Calculated properties

We ran RPBE on r2SCAN+rVV10 geometries on Ti adatom on a free-standing 1H-MoS2 monolayer containing a single top-layer S vacancy (remark: the same calculation in r2SCAN+rVV10 missed its lab check; the top is a crossing of two electronic states) and found that its energy at the top of the pass-through barrier, relative to the atom far from the sheet is 0.13 eV and its saddle-point energy for permeation through the sheet, relative to an adatom on the pristine sheet is 2.21 eV.
We ran r2SCAN+rVV10 on isolated Ti atom on substrate-free 1T-PtS2 single layer with a cross-layer S vacancy pair on nearest-neighbour top and bottom sites (remark: this method missed its lab check; may not be converged; the empty opening is metastable) and found that its energy at the top of the pass-through barrier, relative to the atom far from the sheet is -5.81 eV and its saddle-point energy for Ti permeation through the sheet, relative to bulk Ti is -0.94 eV.
We ran r2SCAN+rVV10 on an isolated Ag atom on free-standing Stone-Wales-defected graphene (remark: this method missed its lab check; the atom heals the defect) and found that its energy at the top of the pass-through barrier, relative to the atom far from the sheet is 5.03 eV, its saddle-point energy for Ag permeation through the sheet, relative to bulk Ag is 8.20 eV and its saddle-point energy for permeation through the sheet, relative to an adatom on the pristine sheet is 5.31 eV.
We ran r2SCAN+rVV10 on Ca adatom on a free-standing 1H-MoS2 monolayer with a nearest-neighbour S divacancy in the top layer (remark: this method missed its lab check) and found that its energy at the top of the pass-through barrier, relative to the atom far from the sheet is 1.80 eV, its saddle-point energy for Ca permeation through the sheet, relative to bulk Ca is 4.03 eV and its saddle-point energy for permeation through the sheet, relative to an adatom on the pristine sheet is 3.56 eV.
We ran rev-vdW-DF2 on r2SCAN+rVV10 geometries on one Re atom on free-standing monolayer 1T-SnS2 with two S vacancies, one in each face and as close as they can be (remark: the same calculation in r2SCAN+rVV10 missed its lab check; the top is a crossing of two electronic states; a second code binds it more weakly) and found that its energy at the top of the pass-through barrier, relative to the atom far from the sheet is -4.81 eV.
We ran HSE06+rVV10 on r2SCAN+rVV10 geometries on single Rh atom on suspended 1H-MoS2 monolayer with a nearest opposite-face pair of S vacancies at 4% biaxial tension (remark: the same calculation in r2SCAN+rVV10 missed its lab check; may not be converged) and found that its energy at the top of the pass-through barrier, relative to the atom far from the sheet is -4.73 eV and its saddle-point energy for permeation through the sheet, relative to an adatom on the pristine sheet is -1.88 eV.
When single Na atom on freestanding pristine monolayer 1T-ZrS2 is calculated with RPBE on r2SCAN+rVV10 geometries (remark: the same calculation in r2SCAN+rVV10 missed its lab check; may not be converged), the energy at the top of the pass-through barrier, relative to the atom far from the sheet is 2.01 eV.
When one Ir atom on free-standing graphene with a six-atom hole (one ring) whose 6 rim atoms each carry one F is calculated with HSE06+rVV10 on r2SCAN+rVV10 geometries (remark: the same calculation in r2SCAN+rVV10 missed its lab check; the highest hop lies on one face, not in the crossing), the energy at the top of the pass-through barrier, relative to the atom far from the sheet is 0.08 eV and the saddle-point energy for permeation through the sheet, relative to an adatom on the pristine sheet is 1.26 eV.
When one Ru atom adsorbed on 6% biaxially tensile-strained free-standing pristine monolayer 1H-MoS2 is calculated with rev-vdW-DF2 on r2SCAN+rVV10 geometries (remark: the same calculation in r2SCAN+rVV10 missed its lab check; may not be converged), the energy at the top of the pass-through barrier, relative to the atom far from the sheet is -3.29 eV.
We ran r2SCAN+rVV10 on single Pd atom on freestanding pristine monolayer 1T-HfS2 (remark: this method missed its lab check; may not be converged) and found that its energy at the top of the pass-through barrier, relative to the atom far from the sheet is -0.83 eV and its saddle-point energy for Pd permeation through the sheet, relative to bulk Pd is 3.61 eV.
We ran rev-vdW-DF2 on r2SCAN+rVV10 geometries on one Hf atom on suspended single-layer 1H-WS2 with one O substituting for S on the upper side (remark: the same calculation in r2SCAN+rVV10 missed its lab check) and found that its energy at the top of the pass-through barrier, relative to the atom far from the sheet is 0.17 eV and its saddle-point energy for permeation through the sheet, relative to an adatom on the pristine sheet is 2.19 eV.
When one Cd atom on free-standing graphene with a four-atom hole (one C and its three neighbours) is calculated with rev-vdW-DF2 on r2SCAN+rVV10 geometries (remark: the same calculation in r2SCAN+rVV10 missed its lab check; the saddle is unconfirmed), the energy at the top of the pass-through barrier, relative to the atom far from the sheet is 1.81 eV and the saddle-point energy for permeation through the sheet, relative to an adatom on the pristine sheet is 1.95 eV.
When single K atom on free-standing ML 1H-MoSe2 with one empty Se column is calculated with rev-vdW-DF2 on r2SCAN+rVV10 geometries (remark: the same calculation in r2SCAN+rVV10 missed its lab check; the highest hop lies on one face, not in the crossing), the energy at the top of the pass-through barrier, relative to the atom far from the sheet is 2.85 eV and the saddle-point energy for permeation through the sheet, relative to an adatom on the pristine sheet is 4.12 eV.
We ran r2SCAN+rVV10 on one Li atom on free-standing pristine monolayer 1T-HfSe2 (remark: this method missed its lab check; may not be converged) and found that its energy at the top of the pass-through barrier, relative to the atom far from the sheet is 0.72 eV and its saddle-point energy for Li permeation through the sheet, relative to bulk Li is 2.34 eV.
When one Ta atom on free-standing monolayer 1H-WS2 with O in place of one S of the upper face is calculated with r2SCAN+rVV10 (remark: this method missed its lab check), the energy at the top of the pass-through barrier, relative to the atom far from the sheet is -0.59 eV, the saddle-point energy for Ta permeation through the sheet, relative to bulk Ta is 7.72 eV and the saddle-point energy for permeation through the sheet, relative to an adatom on the pristine sheet is 1.77 eV.
We ran HSE06+rVV10 on r2SCAN+rVV10 geometries on one Mo atom adsorbed on 4% biaxially tensile-strained free-standing pristine monolayer 1H-WSe2 (remark: the same calculation in r2SCAN+rVV10 missed its lab check; may not be converged) and found that its energy at the top of the pass-through barrier, relative to the atom far from the sheet is -0.55 eV.
We ran HSE06+rVV10 on r2SCAN+rVV10 geometries on one Pt atom on free-standing graphene with a four-atom vacancy (one C plus its three nearest neighbours removed) whose 6 rim atoms each carry one H (remark: the same calculation in r2SCAN+rVV10 missed its lab check; an electronic state is unsure) and found that its energy at the top of the pass-through barrier, relative to the atom far from the sheet is -2.22 eV and its saddle-point energy for permeation through the sheet, relative to an adatom on the pristine sheet is -0.62 eV.
We ran r2SCAN+rVV10 on one Mo atom adsorbed on 4% biaxially tensile-strained free-standing pristine monolayer 1H-MoS2 (remark: this method missed its lab check; may not be converged) and found that its energy at the top of the pass-through barrier, relative to the atom far from the sheet is -1.43 eV and its saddle-point energy for Mo permeation through the sheet, relative to bulk Mo is 4.56 eV.
When single Ga atom on freestanding pristine monolayer 1T-ZrS2 is calculated with rev-vdW-DF2 on r2SCAN+rVV10 geometries (remark: the same calculation in r2SCAN+rVV10 missed its lab check; may not be converged), the energy at the top of the pass-through barrier, relative to the atom far from the sheet is 1.65 eV.
When one Nb atom on free-standing pristine monolayer 1H-MoS2 is calculated with rev-vdW-DF2 on r2SCAN+rVV10 geometries (remark: the same calculation in r2SCAN+rVV10 missed its lab check), the energy at the top of the pass-through barrier, relative to the atom far from the sheet is -1.03 eV.
We ran HSE06+rVV10 on r2SCAN+rVV10 geometries on individual Cr atom on a free-standing 1H-MoSe2 membrane with a hole of one Mo atom and the six Se atoms bonded to it (remark: the same calculation in r2SCAN+rVV10 missed its lab check; the empty opening is metastable) and found that its energy at the top of the pass-through barrier, relative to the atom far from the sheet is -3.56 eV and its saddle-point energy for permeation through the sheet, relative to an adatom on the pristine sheet is -2.53 eV.
When single Pt atom on freestanding pristine monolayer 1T-PtSe2 is calculated with r2SCAN+rVV10 (remark: this method missed its lab check), the energy at the top of the pass-through barrier, relative to the atom far from the sheet is -1.89 eV and the saddle-point energy for Pt permeation through the sheet, relative to bulk Pt is 4.22 eV.
When one Ta atom on free-standing pristine monolayer 1T-SnS2 is calculated with r2SCAN+rVV10 (remark: this method missed its lab check; may not be converged), the energy at the top of the pass-through barrier, relative to the atom far from the sheet is -5.07 eV and the saddle-point energy for Ta permeation through the sheet, relative to bulk Ta is 3.23 eV.
We ran rev-vdW-DF2 on r2SCAN+rVV10 geometries on single Ni atom on freestanding pristine monolayer 1T-PtSe2 (remark: the same calculation in r2SCAN+rVV10 missed its lab check; may not be converged) and found that its energy at the top of the pass-through barrier, relative to the atom far from the sheet is -1.57 eV.